Calculated properties

TiYGe in I4/mmm; r2SCAN meta-GGA; local magnetic moment on Y 0.23 Bohr magnetons; local magnetic moment on Ti 0.99 Bohr magnetons; local magnetic moment on Ge -0.08 Bohr magnetons
calcium tetrafluoroborate (Ca(BF4)2) in C2/m; r2SCAN+rVV10; hole mass along the b-axis 4.4 m_0; effective mass of holes in a direction inclined at 8° to [10−1] 15 m_0; effective mass of holes in a direction inclined at 20° to [101] 43 m_0
Ca3Cr3As4O16 in P2_1/c; r2SCAN+U; O 2p orbital occupancy per atom 5.1; occupied O 2p band centre relative to the VBM -4.77 eV
AmLiFrO3 in Cmcm; r2SCAN meta-GGA; plasma frequency 1.93 eV; root-mean-square Fermi velocity 3.13 ×10⁵ m/s; electrical resistivity times electron MFP 45.6 ×10⁻¹⁶ Ω m²; lowest Drude plasma frequency 0.09 eV; ωp,max 2.92 eV; ρλ product along the best axis 20.5 ×10⁻¹⁶ Ω m²